Computed values

Compound & Symmetry & Theory & Absorption cross section per unit volume of a small sphere in water from 400 to 700 nm [μm²/μm³] & Absorption cross section per unit volume of a small sphere in water from 700 to 1350 nm [μm²/μm³] \\
\hline
SnIn$_7$Mg$_4$ & P$\bar{1}$, No. 2 & r²SCAN & 4.0 & 1.2 \\
Zr$_2$GeC MAX phase & - & r²SCAN & 14 & 6.3 \\
Rh2PtIn3 & P-3m1 & r²SCAN & 20 & 9.0 \\
SnBa$_2$Ge & P2$_1$/m, No. 11 & r²SCAN & 12 & 4.5 \\
Zn$_3$Au$_4$Ba$_2$Ge & P$\bar{4}$m2, No. 115 & r²SCAN & 20 & 4.3 \\
Sn$_4$Pt$_2$Cr & R$\bar{3}$m, No. 166 & r²SCAN & 14 & 5.7 \\
Co$_7$Mg$_4$Sb$_6$ & Im$\bar{3}$m, No. 229 & r²SCAN & 14 & 4.0 \\
FrTl2In & P21/m & r²SCAN & 19 & 4.1 \\
Hf2NiAl8 & P4/mmm & r²SCAN & 14 & 5.3 \\
Zn$_2$AuMg$_3$Y$_3$ & P$\bar{6}$2m, No. 189 & r²SCAN & 24 & 5.4 \\
Cu$_2$Pt$_2$Pd & Cmmm, No. 65 & r²SCAN & 17 & 3.0 \\
NbMn4Fe & F-43m & r²SCAN & 9.8 & 3.1 \\